O vacancy near the interface of orthorhombic Hf0.5Zr0.5O2(100) on amorphous SiO2, layer: amorphous SiO2, distance from interface 2: 0.7 Å, bonded atoms: 1 Hf + 1 Si / hybrid DFT (HSE06) (remark: one site in one model; shallow levels aren't counted; includes a wider rearrangement of the stack; probably a metastable form) / stable charge state with the Fermi level at the VBM of orthorhombic Hf0.5Zr0.5O2: 2 e